Simulation summary

## InAlAsP (space group Pmm2), -1% biaxial strain in the (001) plane
DFT-PBEsol results
hole effective mass m_h* harmonically averaged over directions: 0.181 m0
total energy per atom referenced to zero strain: 1.616 meV per atom
average in-plane stress (σ_xx + σ_yy)/2 (tensile > 0): -1.013 GPa

## Mo2S3Se (space group C2/m), +1.6% biaxial strain in the (100) plane, other dimensions held
PBE+D3(BJ) results
hole effective mass m_h* harmonically averaged over directions: 0.731 m0
total energy per atom referenced to zero strain: 6.997 meV per atom
average in-plane stress (σ_xx + σ_yy)/2 (tensile > 0): 4.030 GPa